First-principles data

crystal & symmetry & theory & result \\
\hline
V2TiZnO8 & C2/m, monoclinic & r2SCAN & theoretical density 3.92 g cm⁻³; decomposition energy (negative if stable) 24 meV per atom; cohesive energy (E_coh) 5.75 eV per atom \\
Y2CAt2 & R-3m, rhombohedral & r²SCAN+rVV10 & theoretical density 7.16 g cm⁻³; decomposition energy (negative if stable) -1 meV per atom \\
ScRbS2 & R-3m, rhombohedral & r²SCAN+rVV10 & theoretical density 3.36 g cm⁻³; decomposition energy (negative if stable) -59 meV per atom; cohesive energy (E_coh) 4.81 eV per atom \\
SnLa2Sb3 & P-4m2, tetragonal & r²SCAN+rVV10 & theoretical density 6.97 g cm⁻³; decomposition energy (negative if stable) 133 meV per atom; cohesive energy (E_coh) 4.28 eV per atom; DOS(EF) 0.69 per eV per atom \\